DFT results

| Crystal | Symmetry | Case | Theory | Remark | γ<sub>surf</sub> [J m-2] |
|---|---|---|---|---|---|
| Co3NiB2 | Fmm2 | (110) surface, 5.4 Å film | PBE | - | 2.45 |
| wurtzite InSb | - | (11-20)-oriented surface, 9.4 Å thick film | PBE | - | 0.30 |
| CoPdNi | I4mm | (100)-oriented surface, 5.3 Å thick film | PET-OMat-S (machine-learned potential) | - | 1.94 |
| GaBO<sub>2</sub>S | Ima2 | (010)-oriented surface, 9.0 Å thick film | PBE | doubtful: it includes the strain energy of another functional's geometry | 0.38 |
| ZrAlC<sub>2</sub> | P4/mmm | (110)-oriented surface, 11.4 Å thick film | MACE-MPA-0 (machine-learned potential) | - | 1.22 |
| CoAgAs<sub>2</sub> | P-3m1 | (11-20)-oriented surface, 3.8 Å thick film | SevenNet-l3i5 (machine-learned potential) | - | 0.71 |
| W<sub>3</sub>GeSi<sub>5</sub> | Fmm2 | (010)-oriented surface, 20.7 Å thick film | LDA | doubtful: it includes the strain energy of another functional's geometry | 2.65 |
| Pd2As | P-62m | (10-10) surface, 17.3 Å film | r2SCAN | - | 0.87 |
| CsReN<sub>2</sub>F<sub>2</sub> | C2/c | (001)-oriented surface, 6.1 Å thick film | PBEsol | - | 0.20 |
| Cs<sub>2</sub>ZrPAs | Immm | (100)-oriented surface, 5.2 Å thick film | PET-OMat-S (machine-learned potential) | - | 0.18 |
| AlGaMgO<sub>4</sub> | R3m | (11-20)-oriented surface, 6.3 Å thick film | LDA | doubtful: it includes the strain energy of another functional's geometry | 1.36 |
| Ni<sub>2</sub>AuSn | Cmcm | (001)-oriented surface, 4.3 Å thick film | vdW-DF-cx | doubtful: it includes the strain energy of another functional's geometry | 1.54 |
| CuTlSe<sub>2</sub> | I-42d | (110)-oriented surface, 4.1 Å thick film | PBE | doubtful: it includes the strain energy of another functional's geometry | 0.31 |
| Sc<sub>3</sub>In<sub>2</sub>N<sub>5</sub> | Immm | (010)-oriented surface, 4.6 Å thick film | PBE | - | 0.90 |
| PbSiGe<sub>2</sub> | R3m | (11-20)-oriented surface, 6.3 Å thick film | PET-OMAD-S (machine-learned potential) | - | 0.65 |
| HfTi<sub>2</sub> | C2/m | (100)-oriented surface, 10.6 Å thick film | PBE | - | 2.05 |
| L11 PtCu | - | (10-10)-oriented surface, 4.7 Å thick film | PBE | - | 1.74 |
| Hf<sub>5</sub>ZrN<sub>6</sub> | P-62m | (10-10)-oriented surface, 9.5 Å thick film | PBE | - | 2.52 |
| Ru<sub>5</sub>Pt | Pmmn | (010)-oriented surface, 12.9 Å thick film | r2SCAN | - | 3.15 |
| MnS | Fm-3m | (110)-oriented surface, 5.1 Å thick film | PBEsol | doubtful: it includes the strain energy of another functional's geometry | 1.00 |
| C40 TaSi<sub>2</sub> | P6<sub>4</sub>22 | (0001)-oriented surface, 10.9 Å thick film | PBEsol | - | 2.62 |
| CsCuCl<sub>2</sub>Br | Cmcm | (100)-oriented surface, 14.5 Å thick film | r2SCAN+D3(BJ)-ATM | doubtful: it includes the strain energy of another functional's geometry | 0.22 |
| HfTi<sub>2</sub>N<sub>3</sub> | P-3m1 | (10-10)-oriented surface, 5.3 Å thick film | PET-OMat-S (machine-learned potential) | - | 2.56 |
| In<sub>2</sub>GaN<sub>2</sub>As | P3m1 | (11-20)-oriented surface, 5.4 Å thick film | PBEsol | - | 0.58 |
| TaSiC<sub>2</sub> | R3m | (11-20)-oriented surface, 6.4 Å thick film | PET-OMat-S (machine-learned potential) | - | 1.88 |
| CsRbPt<sub>3</sub>S<sub>4</sub> | Fmm2 | (110)-oriented surface, 5.5 Å thick film | r2SCAN | doubtful: it includes the strain energy of another functional's geometry | 0.79 |
| chalcopyrite CuGaSe<sub>2</sub> | - | (110)-oriented surface, 12.0 Å thick film | PET-OMat-S (machine-learned potential) | - | 0.32 |
| CdHgSTe | R3m | (11-20)-oriented surface, 4.4 Å thick film | PBEsol | - | 0.16 |
| PtPdSi<sub>2</sub> | Pmn2<sub>1</sub> | (010)-oriented surface, 11.1 Å thick film | PBEsol | - | 1.79 |
| Al<sub>4</sub>P<sub>3</sub>As | Cm | (010)-oriented surface, 5.9 Å thick film | rSCAN | doubtful: it includes the strain energy of another functional's geometry | 1.04 |
| In<sub>2</sub>AlP<sub>3</sub> | P3m1 | (11-20)-oriented surface, 8.2 Å thick film | PBE | - | 0.62 |
| Mg<sub>2</sub>Ag | I4/mmm | (001)-oriented surface, 5.0 Å thick film | SevenNet-0 (machine-learned potential) | - | 0.50 |